According to HSE06 hybrid DFT, pseudobrookite-type aluminium titanate (temperature: 300) has a four-phonon scattering rate normalized to the total rate for heat-carrying phonons at 300 K (BTE at the HSE06 level) of 9.8 % and a Λ at κ_cum/κL = 0.5 (HSE06 phonon BTE, 300 K) of 103.7 nm.
At the HSE06 hybrid DFT level, LuWO₄ (space group #13) (temperature: 300) shows a four-phonon scattering rate normalized to the total rate for heat-carrying phonons at 300 K (BTE at the HSE06 level) of 5.9 % and a Λ at κ_cum/κL = 0.5 (HSE06 phonon BTE, 300 K) of 26.4 nm.
At the HSE06 hybrid DFT level, CuNiMnO₄ (space group #91) (temperature: 300) shows a four-phonon scattering rate normalized to the total rate for heat-carrying phonons at 300 K (BTE at the HSE06 level) of 4.7 %, a Λ at κ_cum/κL = 0.5 (HSE06 phonon BTE, 300 K) of 9.8 nm and a relative increase in HSE06 κph at T = 300 K with all elements monoisotopic of 1.03 %.